r2SCAN meta-GGA predicts that the (211) face of Nb7Bi (space group Pm-3) has a surface energy of 2.17 J/m2.
r2SCAN meta-GGA gives the (010) face of Ag2MgGeS4 (space group Pc) a surface energy of 0.36 J/m2.